Simulation summary

Formula; System; Theory; Remark; IP [eV]
BiSbSeTe2; sheet; PBE+D3(BJ); doubtful; 5.1
ordered GaTe0.5Se0.5; sheet, untwisted bilayer, Te facing a hollow of the other layer; HSE06@PBE; doubtful; 5.8
InTe; sheet, bilayer, one layer rotated by 180°, Te at the hollow site; HSE06@PBE; -; 5.2
PtSSe; sheet, bilayer, 180° twist, Se on top of Se; DFT-HSE06; doubtful; 6.4
BiSbSe2Te; sheet, bilayer, 180° twist, Se on top of Se; PBEsol+D3; -; 5.5
SnS2; sheet; DFT (LDA); -; 6.9
CoBr2; sheet, bilayer, one layer rotated by 180°, Br over deeper-lying Br; rev-vdW-DF2; doubtful: the run may have ended in a false, metastable or unconverged electronic or spin state; 6.0
GaTe; sheet; PBE+D3; -; 5.3
GaSe; sheet; rev-vdW-DF2; -; 6.0
Sb2SeTe2; sheet, two layers, parallel, Se over Te; HSE06@PBE; doubtful; 4.5
WSSe; sheet, parallel bilayer, S-on-Se stacking; r2SCAN+D3(BJ)+SOC; doubtful; 4.3
InGaSe2; sheet; DFT (LDA); doubtful; 6.2
MoSeTe; sheet; PBE+D3(BJ); doubtful; 5.5
InGaSeTe; sheet, two layers, parallel, Se over Te; r2SCAN+rVV10; doubtful; 5.1
InGaSSe; sheet, bilayer, 180° twist, Se on top of Ga; HSE06@PBE; doubtful; 6.4
MoTe2; sheet, bilayer, 180° twist, Te on top of Te; DFT (LDA); -; 5.2
ordered AlSe0.5S0.5; sheet, parallel bilayer, Se-on-Al stacking; BLYP+D3; doubtful; 5.4
BiSbTe3; sheet, two layers, parallel, Te over Sb; PBE+D3(BJ); doubtful; 4.8
WSe2; sheet, parallel bilayer, Se-on-W stacking; HSE06@PBE; doubtful: the step to a band edge, which was taken from another method's bands, may not hold here; 5.2
CdBr2; sheet, two layers, parallel, Br over Cd; HSEsol; -; 8.1
GeSSe; sheet; r2SCAN+D3(BJ); doubtful; 5.9
CdF2; sheet, parallel-stacked bilayer with F directly above non-interfacial F; DFT (LDA); -; 9.1
ordered InSe0.5S0.5; sheet, untwisted bilayer, Se facing a hollow of the other layer; PBE+D3(BJ); doubtful; 6.0
MoSe2; sheet; PBE+SOC; -; 5.3